Computed values

PBEsol on HSE06 geometries gives the Ca-Li pair (Ca_Hf–Li_i) in monoclinic HfO2 in P21/c (charge 0, spin 1/2, about C1 symmetry, nucleus: Ca with 7 O at 2.21 to 2.41 Å and 1 Li at 2.34 Å, part of the defect, 2.36 Å from the atom with the most spin) (remark: this charge is never the stable one) a CQ(⁴³Ca) of -2.02 MHz and an atomic spin population (Voronoi partitioning) of 0.008 electrons.